First-principles data

H/Ge(111) at a coverage of one H on every top-layer Ge atom, etch step (*Ge)3GeH + Br(g) → (*Ge)3Ge• + HBr(g) (Br• taking H), 1.25 nm² cell by r2SCAN+rVV10 (remark: without the halogen atom's spin-orbit coupling) => zero-point correction to the reaction energy (from the separated reactants to the separated products) -0.04 eV
clean IrO2(110) surface, etch step *OH + *OH → *O + H2O(g) (H2O forming from OH and a neighbouring OH; once the site has reacted with 2 HBr), 1.20 nm² cell by r2SCAN+rVV10 (remark: a structure isn't fully relaxed; the initial surface may have a lower form) => zero-point correction to the reaction energy (to the separated products) -0.20 eV